amorphous InGaZnO4 (cooled at 3 K/ps), Zn atom (bonded to 4 O; 3.09 Å from the defect) at interstitial H (charge -1; as H on metal; nearest metals Ga at 1.6 Å, Zn at 2.0 Å, Zn at 2.4 Å, Ga at 3.1 Å and Zn at 3.1 Å) / r²SCAN (remark: not checked against measurements; a learned potential made the glass; usually not the lowest form at this charge; without the cell's charged background, about 0.2 eV higher per unit of positive charge; with the core hole its sign may differ) / initial-state Zn 1s core-level binding energy shift relative to the Zn average in the defect-free film: 0.10 eV / initial-state contribution to the Zn 1s binding energy shift, referenced to the same atom with no defect present: -0.06 eV